Computed values

| Formula | Space group | Case | Method | Electron work function [eV] |
|---|---|---|---|---|
| tantalum digermanide | - | (0001) surface slab, thickness of about 9 Å, with substitution of the outermost Ta by W | BLYP | 4.21 |
| MnP-type PdSi | Pnma | (100) surface, 11.1 Å film | DFT (PBEsol) | 4.88 |
| (100) PdNiSi<sub>2</sub> surface | Pmn2<sub>1</sub> | 5.1 Å slab | DFT (PBE) | 4.51 |
| (100) ZrPtGe<sub>2</sub> surface | Pmn2<sub>1</sub> | 8.2 Å slab | DFT (PBE) | 4.09 |